Simulation summary

1. sodium lanthanum indium iodide (NaLaIn2I6) (space group R3): r²SCAN-L directionally averaged hole effective mass (harmonic mean) 1.407 m₀
2. ordered GaSe$_{0.75}$S$_{0.25}$ (space group #186), at a pressure of 1.5 GPa: AK13 directionally averaged hole effective mass (harmonic mean) 0.501 m₀
3. MgCd6ZnS8 (space group P-42m): TM directionally averaged hole effective mass (harmonic mean) 0.399 m₀
4. Cd$_{3}$PbS$_{2}$Te$_{2}$ (space group #160): AM05 directionally averaged hole effective mass (harmonic mean) 0.287 m₀
5. C$_{2}$H$_{4}$N$_{2}$S$_{2}$ (space group #14): r²SCAN+D3(BJ) (remark: doubtful) directionally averaged hole effective mass (harmonic mean) 2.779 m₀
6. MgPb$_{3}$S$_{3}$Se (space group #160): r²SCAN directionally averaged hole effective mass (harmonic mean) 0.212 m₀
7. Ba$_{2}$Bi$_{2}$O$_{5}$ (space group #14), +1.5% uniaxial deformation along [010], cell otherwise fixed: r²SCAN directionally averaged hole effective mass (harmonic mean) 1.489 m₀, E$_{strain}$ 1.316 meV/atom, uniaxial stress (tension positive) 1.810 GPa
8. C$_{14}$H$_{12}$F$_{12}$I$_{2}$N$_{2}$ (space group #2), at a pressure of 6 GPa: r²SCAN+D3(BJ) (remark: doubtful) directionally averaged hole effective mass (harmonic mean) 3.025 m₀
9. C$_{14}$H$_{16}$N$_{2}$O$_{6}$ (space group #2), at a pressure of 4 GPa: rSCAN (remark: doubtful) directionally averaged hole effective mass (harmonic mean) 2.428 m₀
10. CsIBr (space group #8): r²SCAN (remark: doubtful) directionally averaged hole effective mass (harmonic mean) 0.698 m₀
11. NaBa$_{4}$Ta$_{3}$O$_{12}$ (space group #229), +4.5% shear deformation between [110] and [001]: r²SCAN (remark: doubtful: the result may have an error that comes from the set-up or the analysis) directionally averaged hole effective mass (harmonic mean) 1.091 m₀
12. ScInS$_{2}$ (space group #194), (10$\bar{1}$0)-plane biaxial strain: +1%: r²SCAN directionally averaged hole effective mass (harmonic mean) 0.308 m₀, E$_{strain}$ 1.554 meV/atom, avg. in-plane stress (+ = tension) 1.089 GPa
13. Te2O2SeS (space group Pm), -1% biaxial strain in the (001) plane: LDA directionally averaged hole effective mass (harmonic mean) 0.840 m₀
14. β-Al2TiO5 (space group Cmcm), -1% uniaxial strain along [001]: vdW-DF2 directionally averaged hole effective mass (harmonic mean) 1.066 m₀
15. ScGe$_{2}$SbTe$_{5}$ (space group #156): rev-vdW-DF2 directionally averaged hole effective mass (harmonic mean) 0.121 m₀
16. C$_{6}$H$_{9}$BrN$_{2}$S$_{2}$ (space group #15): HSE06+D3 (remark: doubtful) directionally averaged hole effective mass (harmonic mean) 6.708 m₀